{"compound": "Sc5ZrAl4", "space_group": "P4/mmm, no. 123", "method": "r2SCAN meta-GGA", "hydrostatic bulk modulus [GPa]": 79.1}
{"compound": "Ba3SnRuO7", "space_group": "I4mm, no. 107", "method": "r2SCAN meta-GGA", "hydrostatic bulk modulus [GPa]": 127}
{"compound": "Ca2NiPt4Si3", "space_group": "P-4m2, no. 115", "method": "r2SCAN meta-GGA", "hydrostatic bulk modulus [GPa]": 126}
{"compound": "Sc5ZrCu4", "space_group": "P4/mmm, no. 123", "method": "r2SCAN meta-GGA", "hydrostatic bulk modulus [GPa]": 86.3}